According to HSE06-D3(BJ)//r2SCAN+rVV10, gaseous InF(CH3)2 (remark: only r2SCAN+rVV10 has a lab check's verdict) has a dimerisation energy (per dimer, negative if bound) of -1.92 eV. According to ωB97M-V//r2SCAN+rVV10, gaseous AlF2(C2H5) (remark: only r2SCAN+rVV10 has a lab check's verdict) has a dimerisation energy (per dimer, negative if bound) of -2.04 eV. At the ωB97M-V//r2SCAN+rVV10 level, gaseous Ga(C2H5)3 (remark: only r2SCAN+rVV10 has a lab check's verdict) shows a dimerisation energy (per dimer, negative if bound) of -0.35 eV.